Computed values

crystal  symmetry  functional  volumetric mass density [g/cm3]  cohesive energy [eV per atom]
W4O11Cl2  P3m1  r²SCAN  4.78  6.00
CsTiBr3  P6_3/mmc  r2SCAN+rVV10  4.47  3.74